Computed values

Compound  Space group  Case  Method  Remark  Result
rocksalt strontium monoxide  -  +1% biaxial strain parallel to (111), zero out-of-plane strain  DFT (PBEsol)  -  mean NN distance 2.584 Å; shortest O–neighbor distance in the first coordination shell 2.584 Å; d$_{max}$ from O to its first coordination shell 2.584 Å
HfZr$_{2}$N$_{3}$  P$\bar{3}$m1  in the Zr$_{2}$TiN$_{3}$ lattice  DFT (PBEsol)  -  mean NN distance 2.211 Å; mean Hf-site bond distance (CN = 6) 2.200 Å
Al$_{3}$PSb$_{2}$  I$\bar{4}$m2  [001]–[100] shear strain: +1.12%  DFT (PBEsol)  -  mean NN distance 2.536 Å; shortest Sb–neighbor distance in the first coordination shell 2.629 Å; d$_{max}$ from Sb to its first coordination shell 2.640 Å
metallic silver  Fm$\bar{3}$m  -3% biaxial strain parallel to (001), zero out-of-plane strain  DFT (PBEsol)  -  mean NN distance 2.780 Å; shortest Ag–neighbor distance in the first coordination shell 2.780 Å; d$_{max}$ from Ag to its first coordination shell 2.823 Å
GaNi$_{2}$Ti  Fm$\bar{3}$m  in the TiNi$_{2}$Sn lattice  DFT (PBEsol)  -  mean NN distance 2.615 Å; mean Ga-site bond distance (CN = 8) 2.615 Å
fluorite-type Ga$_{2}$Au  -  +3% biaxial strain parallel to (001), zero out-of-plane strain  DFT (PBEsol)  -  mean NN distance 2.688 Å; shortest Au–neighbor distance in the first coordination shell 2.688 Å; d$_{max}$ from Au to its first coordination shell 2.688 Å
zincblende zinc(II) sulfide  -  +3% biaxial strain parallel to (001), zero out-of-plane strain  DFT (PBEsol)  -  mean NN distance 2.364 Å; shortest S–neighbor distance in the first coordination shell 2.364 Å; d$_{max}$ from S to its first coordination shell 2.364 Å
Al$_{2}$GaP$_{2}$Sb  Cm  in the GaAl$_{2}$P$_{2}$As lattice  DFT (PBEsol)  -  mean NN distance 2.348 Å; mean Sb-site bond distance (CN = 4) 2.562 Å
Au$_{3}$CsTe$_{2}$  P$\bar{3}$m1  in the CsAu$_{3}$Se$_{2}$ lattice  DFT (r2SCAN)  -  mean NN distance 2.800 Å; mean Te-site bond distance (CN = 3) 2.604 Å
ordered Sc$_{0.5}$Al$_{0.5}$N  P3m1  +2.4% biaxial strain parallel to (0001), zero out-of-plane strain  DFT (PBEsol)  -  mean NN distance 1.967 Å; shortest N–neighbor distance in the first coordination shell 1.902 Å; d$_{max}$ from N to its first coordination shell 2.174 Å
zirconium(IV) carbide  Fm$\bar{3}$m  in the TaC lattice  DFT (PBEsol)  -  mean NN distance 2.219 Å; mean Zr-site bond distance (CN = 6) 2.219 Å
H2CdO2  P-3m1  -2.4% biaxial strain in the (0001) plane, other dimensions held  PBE+D3(BJ)  -  mean NN distance 1.247 Å
TaVCO  P$\bar{6}$m2  in the VTaCN lattice  DFT (PBEsol)  -  mean NN distance 2.033 Å; mean O-site bond distance (CN = 5) 2.068 Å
CoAl  Pm-3m  on the lattice of RuAl  DFT (PBEsol)  -  mean NN distance 2.577 Å; mean Co-site bond distance (CN = 8) 2.577 Å
RuIr  P-6m2  on the lattice of LiIr  DFT (PBEsol)  -  mean NN distance 2.639 Å; mean Ru-site bond distance (CN = 12) 2.650 Å
delafossite AgInO2  R-3m  +1% biaxial strain in the (0001) plane, other dimensions held  DFT (PBEsol)  -  mean NN distance 2.102 Å; shortest Ag–neighbor distance in the first coordination shell 2.074 Å; d$_{max}$ from Ag to its first coordination shell 2.074 Å
Al$_{2}$CuNi  P4/mmm  in the RuCuAl$_{2}$ lattice  DFT (PBEsol)  -  mean NN distance 2.556 Å; mean Ni-site bond distance (CN = 14) 2.723 Å
Y$_{2}$Ni$_{3}$S$_{2}$  R$\bar{3}$m  in the Ni$_{3}$In$_{2}$S$_{2}$ lattice  DFT (PBEsol)  -  mean NN distance 2.322 Å; mean radius of the first coordination shell around the yttrium site 2.718 Å
LiZnP  F-43m  -1.5% uniaxial strain along [001], other dimensions held  DFT (PBEsol)  -  mean NN distance 2.449 Å; shortest Zn–neighbor distance in the first coordination shell 2.449 Å; d$_{max}$ from Zn to its first coordination shell 2.449 Å
CuBa$_{2}$O$_{2}$Cl  R$\bar{3}$m  +1.5% strain along the [0001] axis, no transverse cell relaxation  DFT (PBEsol)  -  mean NN distance 2.299 Å; shortest Cl–neighbor distance in the first coordination shell 3.317 Å; d$_{max}$ from Cl to its first coordination shell 3.317 Å
rutile germanium oxide  P4$_{2}$/mnm  +3% biaxial strain parallel to (001), zero out-of-plane strain  DFT (PBEsol)  -  mean NN distance 1.894 Å; shortest Ge–neighbor distance in the first coordination shell 1.894 Å; d$_{max}$ from Ge to its first coordination shell 1.993 Å
RbLaSe2  R-3m  on the lattice of RbLaS2  DFT (PBEsol)  -  mean NN distance 3.025 Å; mean Se-site bond distance (CN = 3) 2.940 Å
Zn$_{2}$CdO$_{3}$  I4/mmm  in the MgZn$_{2}$O$_{3}$ lattice  DFT (PBEsol)  -  mean NN distance 2.039 Å; mean Cd-site bond distance (CN = 6) 2.162 Å
PdTe2  P-3m1  +1.6% biaxial strain in the (0001) plane, other dimensions held  DFT (PBEsol)  -  mean NN distance 2.717 Å; shortest Te–neighbor distance in the first coordination shell 2.717 Å; d$_{max}$ from Te to its first coordination shell 2.717 Å
CaCu2Si2  I4/mmm  on the lattice of SrCu2Si2  DFT (PBEsol)  -  mean NN distance 2.566 Å; mean Ca-site bond distance (CN = 16) 3.191 Å
SrSb  P$\bar{6}$2m  -  DFT (PBEsol)  doubtful: the k-mesh, or the interpolation on it, may be too coarse  mean NN distance 3.209 Å; lattice parameter a 8.836 Å; lattice parameter c 6.386 Å; mean radius of the first coordination shell around the antimony site 3.068 Å
AlPd$_{2}$Ti  Fm$\bar{3}$m  in the ZrPd$_{2}$Al lattice  DFT (PBEsol)  -  mean NN distance 2.765 Å; mean Ti-site bond distance (CN = 8) 2.765 Å
calcite-type cadmium(II) carbonate  -  +1.5% strain along the [0001] axis, no transverse cell relaxation  DFT (PBEsol)  -  mean NN distance 1.496 Å; shortest Cd–neighbor distance in the first coordination shell 2.307 Å; d$_{max}$ from Cd to its first coordination shell 2.307 Å
YB2  I4/mmm  on the lattice of YC2  DFT (r2SCAN)  -  mean NN distance 1.783 Å; mean radius of the first coordination shell around the boron site 1.504 Å
tetragonal silicon(IV) sulfide  -  -4.5% biaxial strain parallel to (001), zero out-of-plane strain  DFT (PBEsol)  -  mean NN distance 2.127 Å; shortest Si–neighbor distance in the first coordination shell 2.127 Å; d$_{max}$ from Si to its first coordination shell 2.127 Å
Al$_{2}$NP  R3m  -2.4% biaxial strain parallel to (0001), zero out-of-plane strain  PBE+D3(BJ)  -  mean NN distance 2.001 Å; shortest P–neighbor distance in the first coordination shell 2.222 Å; d$_{max}$ from P to its first coordination shell 2.311 Å
GaCaSiH  P3m1  -  DFT (PBEsol)  doubtful  mean NN distance 2.066 Å